With HSE06@PBE, we obtain for SnCO4 [C2/m] a computed smallest valence-to-conduction band gap at the same k-point of 3.233 eV. Calculations on ZnSnPAs [Pmm2] with PBE yield an E_form of -0.19 eV atom⁻¹.